Calculated properties

We ran DFT-LDA on HgGeSe (space group P2_1/m) (remark: doubtful: it includes the strain energy of another functional's geometry) and found that its formation energy per atom is -0.12 eV per atom.
We ran HSE on substitutional Fe on the vanadium site (Fe_V) in quadruple perovskite V4Mn3CaO12 (1 in 8) (remark: doubtful: the run may have ended in a false, metastable or unconverged electronic or spin state) and found that its density of states within about 0.4 eV of the Fermi energy is 0.090 states/eV per atom and its spin polarization ratio near the Fermi energy is 99.89 %.
We ran mBEEF on a neutral Ga-on-Mo antisite (Ga_Mo) (site 3 of 3) in Ga2Mo3TiC2 (space group P3m1) (32-atom cell) and found that its density of states within about 0.4 eV of the Fermi energy is 0.463 states/eV per atom.
We ran GGA-PBEsol on a TiZrSi(001) slab (space group I4/mmm) (7.3 Å film) and found that its theoretical bandgap is 0.00 eV.